Calculated properties

* ordered Ba2Sb0.5As0.5 [P4/mmm, tetragonal]: DFT (LDA) N(E) within ~0.2 eV of E_F 0.821 states/eV per atom
* HfOsCoGa [F-43m], on the lattice of HfFeCoGa: DFT-HSE06 N(E) within ~0.2 eV of E_F 0.096 states/eV per atom, maximum spin magnetic moment on a single atom 0.683 Bohr magnetons
* Cu7Ge [Fm-3m, cubic]: WC N(E) within ~0.2 eV of E_F 0.275 states/eV per atom
* Ag5Al [P4/mmm], -1.5% uniaxial strain along [100]: DFT-PBEsol N(E) within ~0.2 eV of E_F 0.285 states/eV per atom, energy relative to the unstrained structure 1.268 meV atom⁻¹, uniaxial stress σ (positive in tension) -1.857 GPa